First-principles data

tetragonal Ti2CrN3 (110) surface (I4/mmm, no. 139), thickness t = 4.2 Å by DFT (PBE) => electron work function 3.07 eV
orthorhombic WMo2 (001) surface (Fmmm, no. 69), thickness t = 13.3 Å by DFT (PBEsol) => electron work function 4.66 eV
BiSb3Se3Te3, neutral antisite Se on the Sb sublattice (next to 1 Se and 5 Te) in a sheet, 20-atom supercell by PBEsol+D3(BJ) (remark: doubtful) => electron work function 5.49 eV
monoclinic TiMoAl6 (010) surface (C2/m, no. 12), thickness t = 9.5 Å by DFT-LDA => electron work function 4.49 eV
TiB (Pnma), (001) surface, 4.6 Å film by DFT-LDA => electron work function 3.61 eV
orthorhombic ordered PtGe0.5Si0.5 (100) surface (Pmma, no. 51), thickness t = 7.4 Å by rev-vdW-DF2 (remark: doubtful) => electron work function 5.16 eV
θ-TaN (11-20) surface, thickness t = 7.3 Å by WC => electron work function 4.08 eV; vs measured: TaN (phase not stated): work function 4.3 eV (film, approximate, gate metal)
orthorhombic TaNbAsP (010) surface (Imm2, no. 44), thickness t = 10.2 Å by DFT (r2SCAN) => electron work function 4.68 eV
B2 NiMn (110) surface (Pm-3m, no. 221), thickness t = 8.1 Å by DFT (PBEsol) => electron work function 4.69 eV
monoclinic HfTiS2Se2 (P2/m, no. 10), isolated sheet, 3-layer slab by WC (remark: doubtful) => electron work function 5.60 eV
cubic Ni2AuBi (110) surface (Fm-3m, no. 225), thickness t = 6.7 Å by DFT (PBE) => electron work function 4.37 eV
orthorhombic ordered Zr0.5Ti0.5Si (010) surface (Pmc21, no. 26), thickness t = 15.4 Å by DFT (PBEsol) => electron work function 3.80 eV